Compound  System  Theory  Remark  Zero-point correction to the energy of the molecule beside the bond before it reacts (relative to the free gas and the empty glass) [eV]
GeSe2 in non-crystalline form  reaction Se-Se + HBr → Se-Br + H-Se of one molecule with one Se-Se bond, single bond picked as typical, 2.34 Å, attacked Se with Se/Ge neighbour counts 1/1, leaving Se with Se/Ge counts 1/1, angle 102° to the bond  r2SCAN+rVV10  a learned potential made the glass  0.03